Computed values

- Be2TeSe [P-4m2]: GFN1-xTB (tight binding) energy of mixing from BeTe and BeSe in the F-43m structure 44.95 meV/atom